First-principles data

r2SCAN+rVV10 gives orthorhombic Y₄Sb₃Se [Cmmm] an electrons per atom (filled shells, Se 4p) of 4.7 and a band centre from the Fermi level (filled shells, Se 4p) of -4.70 eV. r2SCAN gives hexagonal Mg₃PdAu₂Ga₃ [P6̄2m] an electrons per atom (filled shells, Ga 4p) of 2.7 and a band centre from the Fermi level (filled shells, Ga 4p) of -3.28 eV. r2SCAN+rVV10 gives rhombohedral Sr₈AsP₃I₄ [R3̄m] an electrons per atom (filled shells, I 5p) of 5.7 and a band centre from the valence band top (filled shells, I 5p) of -3.67 eV. r2SCAN predicts that LaPtGe [Imm2] has an electrons per atom (filled shells, La 5d) of 2.1, a band centre from the Fermi level (filled shells, La 5d) of -3.06 eV, an electrons per atom (filled shells, La 4f) of 0.2, a band centre from the Fermi level (filled shells, La 4f) of -2.19 eV, an electrons per atom (filled shells, Pt 5d) of 8.9 and a band centre from the Fermi level (filled shells, Pt 5d) of -3.51 eV. r2SCAN predicts that tetragonal Sr₂PdCu₃Sb₄ [P4̄m2] has an electrons per atom (filled shells, Pd 4d) of 9.5, a band centre from the Fermi level (filled shells, Pd 4d) of -3.09 eV, an electrons per atom (filled shells, Cu 3d) of 9.8, a band centre from the Fermi level (filled shells, Cu 3d) of -3.28 eV, an electrons per atom (filled shells, Sb 5s) of 1.7 and a band centre from the Fermi level (filled shells, Sb 5s) of -9.64 eV. r2SCAN predicts that monoclinic Zr₂CuIn₃ [Cm] has an electrons per atom (filled shells, Zr 4d) of 3.2, a band centre from the Fermi level (filled shells, Zr 4d) of -1.85 eV, an electrons per atom (filled shells, Cu 3d) of 9.7, a band centre from the Fermi level (filled shells, Cu 3d) of -3.29 eV, an electrons per atom (filled shells, In 5s) of 1.0 and a band centre from the Fermi level (filled shells, In 5s) of -6.49 eV. r2SCAN predicts that orthorhombic Y₃Ag₂Ga₃ [Cmcm] has an electrons per atom (filled shells, Ga 4p) of 2.6 and a band centre from the Fermi level (filled shells, Ga 4p) of -2.03 eV. r2SCAN predicts that tetragonal CoPt₆Ga [P4/mmm] has an electrons per atom (filled shells, Ga 4p) of 2.2 and a band centre from the Fermi level (filled shells, Ga 4p) of -5.03 eV. r2SCAN gives orthorhombic Sr₂CaMoO₆ [Pmmn] an electrons per atom (filled shells, Mo 4d) of 3.3, a band centre from the valence band top (filled shells, Mo 4d) of -4.34 eV, an electrons per atom (filled shells, O 2p) of 5.1 and a band centre from the valence band top (filled shells, O 2p) of -2.06 eV. r2SCAN gives ScPtGaGe [Cmc21] an electrons per atom (filled shells, Sc 3d) of 1.9, a band centre from the Fermi level (filled shells, Sc 3d) of -2.64 eV, an electrons per atom (filled shells, Pt 5d) of 8.9, a band centre from the Fermi level (filled shells, Pt 5d) of -4.55 eV, an electrons per atom (filled shells, Ga 4s) of 1.1 and a band centre from the Fermi level (filled shells, Ga 4s) of -7.59 eV. r2SCAN+rVV10 gives C26H6F10N2 [P-1] an electrons per atom (filled shells, F 2p) of 5.2 and a band centre from the valence band top (filled shells, F 2p) of -6.40 eV. r2SCAN gives CsMnH3 [P63/mmc] an electrons per atom (filled shells, Cs 5p) of 6.0, a band centre from the valence band top (filled shells, Cs 5p) of -9.14 eV, an electrons per atom (filled shells, Mn 3d) of 5.4, a band centre from the valence band top (filled shells, Mn 3d) of -2.69 eV, an electrons per atom (filled shells, H 1s) of 1.5 and a band centre from the valence band top (filled shells, H 1s) of -3.46 eV. r2SCAN+U gives Sc2HfVO6 [R3] an electrons per atom (filled shells, O 2p) of 5.0 and a band centre from the valence band top (filled shells, O 2p) of -4.82 eV. r2SCAN gives monoclinic K₂SrP₂O₆ [C2/m] an electrons per atom (filled shells, K 3p) of 6.0, a band centre from the valence band top (filled shells, K 3p) of -12.07 eV, an electrons per atom (filled shells, P 3p) of 1.5, a band centre from the valence band top (filled shells, P 3p) of -5.05 eV, an electrons per atom (filled shells, O 2p) of 5.1 and a band centre from the valence band top (filled shells, O 2p) of -2.72 eV. r2SCAN gives tetragonal La₂MgFeC [P4/mmm] an electrons per atom (filled shells, C 2p) of 3.4 and a band centre from the Fermi level (filled shells, C 2p) of -2.48 eV. r2SCAN gives orthorhombic Y₂Mn₃Ge₄ [Cmce] an electrons per atom (filled shells, Ge 4p) of 3.2 and a band centre from the Fermi level (filled shells, Ge 4p) of -2.95 eV. r2SCAN gives tetragonal Y₂Ni₃PtAs₄ [P4̄m2] an electrons per atom (filled shells, Y 4d) of 2.2, a band centre from the Fermi level (filled shells, Y 4d) of -3.34 eV, an electrons per atom (filled shells, Ni 3d) of 8.9, a band centre from the Fermi level (filled shells, Ni 3d) of -2.38 eV, an electrons per atom (filled shells, Pt 5d) of 8.9 and a band centre from the Fermi level (filled shells, Pt 5d) of -4.13 eV. r2SCAN predicts that rhombohedral Rb₁₀Au₄Se [R3̄m] has an electrons per atom (filled shells, Rb 4p) of 6.0, a band centre from the Fermi level (filled shells, Rb 4p) of -13.27 eV, an electrons per atom (filled shells, Au 5d) of 9.9, a band centre from the Fermi level (filled shells, Au 5d) of -4.17 eV, an electrons per atom (filled shells, Se 4p) of 5.4 and a band centre from the Fermi level (filled shells, Se 4p) of -2.61 eV. r2SCAN+rVV10 predicts that Cs3Sc3ZrS8 [R-3m] has an electrons per atom (filled shells, Cs 5p) of 6.0, a band centre from the valence band top (filled shells, Cs 5p) of -8.28 eV, an electrons per atom (filled shells, Sc 3d) of 1.6, an electrons per atom (filled shells, Zr 4d) of 2.5, an electrons per atom (filled shells, S 3p) of 4.9 and a band centre from the valence band top (filled shells, S 3p) of -1.90 eV. r2SCAN predicts that PuPt4Au [F-43m] has an electrons per atom (filled shells, Pu 6d) of 2.8, a band centre from the Fermi level (filled shells, Pu 6d) of -3.48 eV, an electrons per atom (filled shells, Pu 5f) of 5.1, a band centre from the Fermi level (filled shells, Pu 5f) of -1.69 eV, an electrons per atom (filled shells, Pt 5d) of 8.9 and a band centre from the Fermi level (filled shells, Pt 5d) of -3.31 eV. r2SCAN predicts that orthorhombic SrMgZn₂F₈ [Cmmm] has an electrons per atom (filled shells, Zn 3d) of 10, a band centre from the valence band top (filled shells, Zn 3d) of -2.64 eV, an electrons per atom (filled shells, F 2p) of 5.8 and a band centre from the valence band top (filled shells, F 2p) of -2.03 eV. r2SCAN+rVV10 gives monoclinic CaIn₃Bi₂ [C2/c] an electrons per atom (filled shells, In 5s) of 1.4, a band centre from the Fermi level (filled shells, In 5s) of -4.89 eV, an electrons per atom (filled shells, In 5p) of 1.8, an electrons per atom (filled shells, Bi 6s) of 1.7, a band centre from the Fermi level (filled shells, Bi 6s) of -10.84 eV and an electrons per atom (filled shells, Bi 6p) of 3.4. r2SCAN predicts that cubic La₂NiGa₆ [Fm3̄m] has an electrons per atom (filled shells, Ga 4s) of 1.1, a band centre from the Fermi level (filled shells, Ga 4s) of -6.10 eV, an electrons per atom (filled shells, Ga 4p) of 2.0 and a band centre from the Fermi level (filled shells, Ga 4p) of -2.98 eV. r2SCAN predicts that Sr2CuAuAs2 [P-6m2] has an electrons per atom (filled shells, As 4p) of 4.6 and a band centre from the Fermi level (filled shells, As 4p) of -3.37 eV.